Simulation summary

[r²SCAN] monoclinic GaAl5P4As2 (space group Cm): orientationally averaged effective hole mass (harmonic average) = 0.382 m_e
[LDA] CrO2Cl2 (space group P21): theoretical Eg = 2.31 eV
[r2SCAN+rVV10] rhombohedral Cr3MnSe8 (space group R-3m), biaxially strained by -4.5% in the (0001) plane, cell otherwise fixed: DOS within ~0.4 eV of EF = 0.398 states/eV per atom, degree of spin polarisation around EF = 60.94 %, maximum local spin moment = 3.203 μB, E(ε) − E(0) = 38.98 meV/atom, direction-averaged in-plane stress σip (positive for tension) = -7.199 GPa
[r²SCAN] tetragonal BaMn2Ge2 (space group I4/mmm), NM calculation: volume per atom = 20.5 Å3/atom
[PBEsol] tetragonal Co2NiAl (space group P4/mmm): DOS within ~0.2 eV of EF = 1.220 states/eV per atom, Fermi velocity averaged over the Fermi surface = 1.826 10⁵ m/s, degree of spin polarisation around EF = -73.06 %, maximum local spin moment = 1.333 μB
[PET-OMat-S (machine-learned potential)] trigonal Ba3SrIr2O9 (space group P-3m1): volume per atom = 16.3 Å3/atom
[PBEsol] NiAs-type NbS (space group P63/mmc), -1.5% axial strain in the [1-100] direction: DOS within ~0.2 eV of EF = 0.653 states/eV per atom, Fermi velocity averaged over the Fermi surface = 5.258 10⁵ m/s, E(ε) − E(0) = 1.769 meV/atom, uniaxial stress (tension positive) = -2.676 GPa
[PBEsol] InAl3SbAs3 (space group Pmm2): B0 = 63 GPa
[MACE-MPA-0 (machine-learned potential)] orthorhombic YLuCu2In4 (space group Amm2) (remark: without LO-TO splitting): top zone-centre optical mode = 162 1/cm
[r2SCAN+D3(BJ)] Ba2Ag2O2Se (space group Immm): CBM effective mass = 0.25 m_e
[rVV10] monoclinic C4H10F4GeS2 (space group P21/c), at 4.5 gigapascals (remark: without LO-TO splitting): top zone-centre optical mode = 3131 1/cm
[HSE06] C7H10O5 (space group P1): theoretical Eg = 6.63 eV